* Y3As2 (No. 164): r2SCAN+rVV10 Y 4d PDOS at E_F (states/eV/Y atom) 0.65, As 4s PDOS at E_F (states/eV/As atom) 0.003, As 4p PDOS at E_F (states/eV/As atom) 0.045
* CaFe2Ga2C (No. 123): r2SCAN Ca 3d PDOS at E_F (states/eV/Ca atom) 0.25, Fe 3d PDOS at E_F (states/eV/Fe atom) 0.40, Ga 4s PDOS at E_F (states/eV/Ga atom) 0.036, Ga 4p PDOS at E_F (states/eV/Ga atom) 0.19, C 2p PDOS at E_F (states/eV/C atom) 0.13
* Sc6SbAs2Te3 (No. 12): r2SCAN Te 5p PDOS at E_F (states/eV/Te atom) 0.062
* ZrTi2PdO (No. 140): r2SCAN Zr 4d PDOS at E_F (states/eV/Zr atom) 0.76, Ti 3d PDOS at E_F (states/eV/Ti atom) 0.82, Pd 4d PDOS at E_F (states/eV/Pd atom) 0.25, O 2p PDOS at E_F (states/eV/O atom) 0.030
* NdNi2Sb2 (No. 129): r2SCAN Nd 5d PDOS at E_F (states/eV/Nd atom) 0.44, Ni 3d PDOS at E_F (states/eV/Ni atom) 0.46, Sb 5s PDOS at E_F (states/eV/Sb atom) 0.032, Sb 5p PDOS at E_F (states/eV/Sb atom) 0.24
* Zr2TiNbO (No. 123): r2SCAN Zr 4d PDOS at E_F (states/eV/Zr atom) 0.62, Ti 3d PDOS at E_F (states/eV/Ti atom) 0.97, Nb 4d PDOS at E_F (states/eV/Nb atom) 0.97, O 2p PDOS at E_F (states/eV/O atom) 0.021
* Sr2PdBr (No. 11): r2SCAN+rVV10 Sr 4d PDOS at E_F (states/eV/Sr atom) 0.46, Pd 4d PDOS at E_F (states/eV/Pd atom) 0.081, Br 4p PDOS at E_F (states/eV/Br atom) 0.039
* Ca5Pt4Ag (No. 123): r2SCAN Ca 3d PDOS at E_F (states/eV/Ca atom) 0.12, Pt 5d PDOS at E_F (states/eV/Pt atom) 0.074, Ag 4d PDOS at E_F (states/eV/Ag atom) 0.017
* SrCaMg2Ag4 (No. 166): r2SCAN Sr 4d PDOS at E_F (states/eV/Sr atom) 0.67, Ca 3d PDOS at E_F (states/eV/Ca atom) 0.49, Ag 4d PDOS at E_F (states/eV/Ag atom) 0.027
* Ni15CuGe4 (No. 123): r2SCAN Ni 3d PDOS at E_F (states/eV/Ni atom) 0.81, Cu 3d PDOS at E_F (states/eV/Cu atom) 0.40, Ge 4s PDOS at E_F (states/eV/Ge atom) 0.053, Ge 4p PDOS at E_F (states/eV/Ge atom) 0.12
* B2 HfRu: r2SCAN Hf 5d PDOS at E_F (states/eV/Hf atom) 0.17, Ru 4d PDOS at E_F (states/eV/Ru atom) 0.090
* Zr10Sn3Bi3 (P-62m): r2SCAN Zr 4d PDOS at E_F (states/eV/Zr atom) 0.86, Sn 5s PDOS at E_F (states/eV/Sn atom) 0.010, Sn 5p PDOS at E_F (states/eV/Sn atom) 0.074, Bi 6s PDOS at E_F (states/eV/Bi atom) 0.010, Bi 6p PDOS at E_F (states/eV/Bi atom) 0.057
* Ta2Ru3In (No. 123): r2SCAN Ta 5d PDOS at E_F (states/eV/Ta atom) 0.59, Ru 4d PDOS at E_F (states/eV/Ru atom) 0.52, In 5s PDOS at E_F (states/eV/In atom) 0.035, In 5p PDOS at E_F (states/eV/In atom) 0.050
* Pd8As2Te (C2/m): r2SCAN Pd 4d PDOS at E_F (states/eV/Pd atom) 0.28, As 4s PDOS at E_F (states/eV/As atom) 0.071, As 4p PDOS at E_F (states/eV/As atom) 0.40, Te 5s PDOS at E_F (states/eV/Te atom) 0.10, Te 5p PDOS at E_F (states/eV/Te atom) 0.48
* Fe4Co8Ga3Si (No. 166): r2SCAN Fe 3d PDOS at E_F (states/eV/Fe atom) 0.10, Co 3d PDOS at E_F (states/eV/Co atom) 0.24, Ga 4s PDOS at E_F (states/eV/Ga atom) 0.031, Ga 4p PDOS at E_F (states/eV/Ga atom) 0.19, Si 3p PDOS at E_F (states/eV/Si atom) 0.20
* TiRhAuZn (P4mm): r2SCAN Ti 3d PDOS at E_F (states/eV/Ti atom) 1.27, Rh 4d PDOS at E_F (states/eV/Rh atom) 0.49, Au 5d PDOS at E_F (states/eV/Au atom) 0.11, Zn 3d PDOS at E_F (states/eV/Zn atom) 0.007
* La5ScMg6 (No. 65): r2SCAN La 5d PDOS at E_F (states/eV/La atom) 1.48, La 4f PDOS at E_F (states/eV/La atom) 0.14, Sc 3d PDOS at E_F (states/eV/Sc atom) 1.68
* MnIn2Ti2S6 (C2/m): r2SCAN Mn 3d PDOS at E_F (states/eV/Mn atom) 0.037, In 5s PDOS at E_F (states/eV/In atom) 0.009, In 5p PDOS at E_F (states/eV/In atom) 0.020, Ti 3d PDOS at E_F (states/eV/Ti atom) 0.28, S 3p PDOS at E_F (states/eV/S atom) 0.017
* LaPt5 (No. 191): r2SCAN La 5d PDOS at E_F (states/eV/La atom) 0.21, La 4f PDOS at E_F (states/eV/La atom) 0.053, Pt 5d PDOS at E_F (states/eV/Pt atom) 0.62
* La4NiGa3 (No. 25): r2SCAN La 5d PDOS at E_F (states/eV/La atom) 0.91, La 4f PDOS at E_F (states/eV/La atom) 0.099, Ni 3d PDOS at E_F (states/eV/Ni atom) 0.48, Ga 4s PDOS at E_F (states/eV/Ga atom) 0.023, Ga 4p PDOS at E_F (states/eV/Ga atom) 0.61
* Cu7Ag (No. 12): r2SCAN Cu 3d PDOS at E_F (states/eV/Cu atom) 0.099, Ag 4d PDOS at E_F (states/eV/Ag atom) 0.049
* AgV4S8 (No. 216): r2SCAN Ag 4d PDOS at E_F (states/eV/Ag atom) 0.68, V 3d PDOS at E_F (states/eV/V atom) 1.20, S 3p PDOS at E_F (states/eV/S atom) 0.48
* SrAl3 (No. 194): r2SCAN Sr 4d PDOS at E_F (states/eV/Sr atom) 0.70, Al 3p PDOS at E_F (states/eV/Al atom) 0.52
* MoCrRh2 (I4/mmm): r2SCAN Mo 4d PDOS at E_F (states/eV/Mo atom) 0.96, Cr 3d PDOS at E_F (states/eV/Cr atom) 1.07, Rh 4d PDOS at E_F (states/eV/Rh atom) 0.50